We ran r²SCAN+rVV10 on BaSc2Te4 (space group Pnma) and found that its average Bader volume of Ba is 27.6 Å^3, its average Bader volume of Sc is 12.0 Å^3 and its average Bader volume of Te is 42.8 Å^3.
We ran r²SCAN on Nb2GaN (space group P63/mmc, #194) and found that its average Bader volume of Nb is 14.0 Å^3, its average Bader volume of Ga is 17.3 Å^3 and its average Bader volume of N is 10.0 Å^3.
We ran r²SCAN+U on PbCrPuO6 (space group P-31c, #163) and found that its average Bader volume of Pb is 21.6 Å^3, its average Bader volume of Cr is 7.6 Å^3, its average Bader volume of Pu is 13.4 Å^3 and its average Bader volume of O is 14.6 Å^3.
We ran r²SCAN on V6FeRu5 (space group Immm, #71) and found that its average Bader volume of V is 9.5 Å^3, its average Bader volume of Fe is 12.9 Å^3 and its average Bader volume of Ru is 17.8 Å^3.
When MnV4S8 (space group P63/mmc) is calculated with r²SCAN, the average Bader volume of Mn is 10.9 Å^3, the average Bader volume of V is 9.1 Å^3 and the average Bader volume of S is 21.9 Å^3.
We ran r²SCAN on La5Si3C (space group P63/mcm, #193) and found that its average Bader volume of La is 24.0 Å^3, its average Bader volume of Si is 35.1 Å^3 and its average Bader volume of C is 18.5 Å^3.
When CaYAu5Ga2 (space group P4/mmm) is calculated with r²SCAN, the average Bader volume of Ca is 12.1 Å^3, the average Bader volume of Y is 16.7 Å^3, the average Bader volume of Au is 23.5 Å^3 and the average Bader volume of Ga is 15.7 Å^3.
We ran r²SCAN on IrAgGa4 (space group Cmmm, #65) and found that its average Bader volume of Ir is 20.2 Å^3, its average Bader volume of Ag is 19.1 Å^3 and its average Bader volume of Ga is 16.4 Å^3.
When Ti4Pd2Zn (space group R-3m, #166) is calculated with r²SCAN, the average Bader volume of Ti is 12.9 Å^3, the average Bader volume of Pd is 21.4 Å^3 and the average Bader volume of Zn is 14.6 Å^3.
When FeNi (space group C2/m, #12) is calculated with r²SCAN, the average Bader volume of Fe is 10.9 Å^3 and the average Bader volume of Ni is 11.6 Å^3.
We ran r²SCAN+rVV10 on Rb2TlMg2Br7 (space group I4/mmm, #139) and found that its average Bader volume of Rb is 29.3 Å^3, its average Bader volume of Tl is 32.3 Å^3, its average Bader volume of Mg is 5.8 Å^3 and its average Bader volume of Br is 38.2 Å^3.
When La4YN5 (space group I4, #79) is calculated with r²SCAN, the average Bader volume of La is 19.9 Å^3, the average Bader volume of Y is 14.3 Å^3 and the average Bader volume of N is 17.2 Å^3.
We ran r²SCAN on LaRhGe (space group P21/c, #14) and found that its average Bader volume of La is 22.4 Å^3, its average Bader volume of Rh is 22.2 Å^3 and its average Bader volume of Ge is 21.1 Å^3.
When YRh3Si2 (space group P6/mmm) is calculated with r²SCAN, the average Bader volume of Y is 15.1 Å^3, the average Bader volume of Rh is 18.9 Å^3 and the average Bader volume of Si is 11.7 Å^3.
When Mg2PtSn2 (space group P-1, #2) is calculated with r²SCAN, the average Bader volume of Mg is 7.1 Å^3, the average Bader volume of Pt is 33.1 Å^3 and the average Bader volume of Sn is 31.3 Å^3.
When Ti2V4As3N3 (space group C2/c, #15) is calculated with r²SCAN, the average Bader volume of Ti is 8.7 Å^3, the average Bader volume of V is 9.1 Å^3, the average Bader volume of As is 19.8 Å^3 and the average Bader volume of N is 11.0 Å^3.
We ran r²SCAN on Ti3Pd4As4 (space group I-42m, #121) and found that its average Bader volume of Ti is 10.6 Å^3, its average Bader volume of Pd is 20.2 Å^3 and its average Bader volume of As is 22.8 Å^3.
When KIn(SeO3)2 (space group Pnma, #62) is calculated with r²SCAN, the average Bader volume of K is 19.0 Å^3, the average Bader volume of In is 11.6 Å^3, the average Bader volume of Se is 16.5 Å^3 and the average Bader volume of O is 15.3 Å^3.
When La3PtAg (space group C2/m, #12) is calculated with r²SCAN, the average Bader volume of La is 28.5 Å^3, the average Bader volume of Pt is 32.6 Å^3 and the average Bader volume of Ag is 30.7 Å^3.
We ran r²SCAN on Ca4SiP (space group P4/mmm) and found that its average Bader volume of Ca is 16.6 Å^3, its average Bader volume of Si is 56.5 Å^3 and its average Bader volume of P is 47.3 Å^3.
When La2Pd4Ge3As (space group P4mm, #99) is calculated with r²SCAN, the average Bader volume of La is 21.7 Å^3, the average Bader volume of Pd is 19.2 Å^3, the average Bader volume of Ge is 18.1 Å^3 and the average Bader volume of As is 20.6 Å^3.
When BaSrZrO4 (space group I4mm, #107) is calculated with r²SCAN, the average Bader volume of Ba is 23.7 Å^3, the average Bader volume of Sr is 18.1 Å^3, the average Bader volume of Zr is 9.7 Å^3 and the average Bader volume of O is 15.5 Å^3.
We ran r²SCAN+rVV10 on BaSbBr (space group P21/m, #11) and found that its average Bader volume of Ba is 27.4 Å^3, its average Bader volume of Sb is 36.9 Å^3 and its average Bader volume of Br is 37.2 Å^3.
When C12H16Cl2CuN4O4 (space group P21/c, #14) is calculated with r²SCAN+rVV10, the average Bader volume of N is 14.5 Å^3, the average Bader volume of H is 4.1 Å^3, the average Bader volume of Cu is 9.4 Å^3, the average Bader volume of C is 9.6 Å^3, the average Bader volume of O is 17.4 Å^3 and the average Bader volume of Cl is 33.0 Å^3.